* Ag3AuSeS (space group I213): DFT (r2SCAN) calculated smallest direct gap including spin–orbit coupling (SOC) 0.51 eV
* La2NTeF (space group I-4m2): DFT (r2SCAN) calculated smallest direct gap including spin–orbit coupling (SOC) 2.10 eV
* C17H11IN6 (space group Cc): r2SCAN+rVV10 calculated smallest direct gap including spin–orbit coupling (SOC) 1.31 eV
* AcMgTcO6 (space group P312): DFT (r2SCAN) calculated smallest direct gap including spin–orbit coupling (SOC) 1.43 eV
* tetragonal Tl3ZnBr5 (space group I4/mcm, #140): r2SCAN+rVV10 calculated smallest direct gap including spin–orbit coupling (SOC) 2.91 eV
* orthorhombic KAuO2 (space group Cmcm, #63): DFT (r2SCAN) calculated smallest direct gap including spin–orbit coupling (SOC) 2.35 eV
* monoclinic Cs3LaBi2Te6 (space group C2/m, #12): r2SCAN+rVV10 calculated smallest direct gap including spin–orbit coupling (SOC) 1.53 eV
* monoclinic Pa2TeCl8 (space group C2/m, #12): r2SCAN+rVV10 calculated smallest direct gap including spin–orbit coupling (SOC) 0.99 eV